Calculated properties

La3Pt2AuIn3 intermetallic (P-62m) / HSE12s / volume: 24.4 A^3/atom
Ir4In3Sn3 intermetallic (P2/m) / HSE06 hybrid DFT / volume: 19.3 A^3/atom
platinum cadmium silicide (Pt5CdSi) (P4/mmm) / HSE06 hybrid DFT / volume: 15.8 A^3/atom
CaMgLa4Zn6 intermetallic (I4/mmm) / DFT-LDA / volume: 22.4 A^3/atom
TiTa4W5 (P4/mmm) / PET-OMAD-S (machine-learned potential) / volume: 16.3 A^3/atom
PdNiAu6 intermetallic (I4/mmm) / DFT (PBEsol) / volume: 15.9 A^3/atom
ordered Cs0.4Li0.6Br (C2/m) / MACE-MPA-0 (machine-learned potential) / volume: 32.8 A^3/atom
tin zinc oxide (Sn2ZnO3) (Pmn21) / DFT (PBEsol) / volume: 18.2 A^3/atom
AlGa3Te2Se2 (P1) / r2SCAN+D3(BJ) / volume: 27.6 A^3/atom
V2IrRh5 (Amm2) / HSE06 hybrid DFT / volume: 13.2 A^3/atom
SiGe3O8 (Cc) / r2SCAN meta-GGA / volume: 12.8 A^3/atom
TiTaCo2AlNi3 (Pmm2) / EAM (force field) / volume: 13.0 A^3/atom
calcium platinum arsenide (Ca2PtAs2) (C2/m) / PET-OMat-S (machine-learned potential) / volume: 23.1 A^3/atom
Zn4SeTe3 (Cm) / r2SCAN meta-GGA / volume: 26.8 A^3/atom
Ta4WSe10 (Cm) / rVV10 / volume: 22.5 A^3/atom
magnesium silver titanium sulfide (MgAg2TiS4) (I-4) / AM05 / volume: 22.1 A^3/atom
LaPdGa2Al4 intermetallic (P4/mmm) / PET-MAD-S 1.6 (machine-learned potential) / volume: 18.8 A^3/atom
AlInN2 (P4/mmm) / HSE06 hybrid DFT / volume: 10.6 A^3/atom
yttrium bismuth vanadium oxide (YBiV2O8) (I-4m2) / MS1 / volume: 14.0 A^3/atom
La3Fe2B2N3 (I4/mmm) / r2SCAN+rVV10 / volume: 14.3 A^3/atom
Al5NP4 (I-4) / r2SCAN meta-GGA / volume: 17.9 A^3/atom
strontium nitride (SrN) (C2/m) / MACE-MPA-0 (machine-learned potential) / volume: 22.3 A^3/atom
ordered Ta0.5Nb0.5Zn3 (P4/mmm) / r2SCAN meta-GGA / volume: 14.8 A^3/atom
Ta6Cu3Pd intermetallic (Amm2) / DFT (PBEsol) (remark: doubtful: it relaxed to a cell whose proportions differ from the given one's by over 8%) / volume: 15.5 A^3/atom